DFT results

2H-CuFeO2 (space group P63/mmc) was studied in r2SCAN+SOC, where its E_MCA equals 0.19 meV per magnetic atom.
Ga6 V1 Y2 (space group P-3m1) was studied in r2SCAN+SOC, where its E_MCA equals 0.15 meV per magnetic atom.
Within r2SCAN+SOC, Ge1 Mn1 Ru1 Ti1 (space group I-4m2) is found to have an E_MCA of 0.11 meV per magnetic atom.
Within r2SCAN+SOC, C4 La2 Mn1 (space group Ibam) is found to have an E_MCA of 0.17 meV per magnetic atom.